GW (G₀W₀@PBEsol) gives BiSbTe5 (No. 8) ([010] axis strained uniaxially by -3%) a computed band gap of 0.80 eV.
MVS gives Ni5Sc (No. 216) a computed band gap of 0.00 eV.
HISS gives NbLuSi (No. 129) a computed band gap of 0.00 eV.
HSE06+D3(BJ) gives SbSeCl (No. 156) a computed band gap of 1.41 eV.
r²SCAN predicts that Al3In4Sb7 (No. 160) has a computed band gap of 0.67 eV.
r²SCAN predicts that ZrBa6Se5S3 (No. 42) has a computed band gap of 2.37 eV.
HSE gives stannite Cu2HgSnSe4 (I-42m) (+1% uniaxial strain along [110]) a computed band gap of 0.29 eV. In experiments on unstrained Cu2HgSnSe4 (stannite, I-42m), the band gap is 0.17 eV (300 K, direct).
OFR2 gives Cr2Ta3 (No. 166) a computed band gap of 0.00 eV.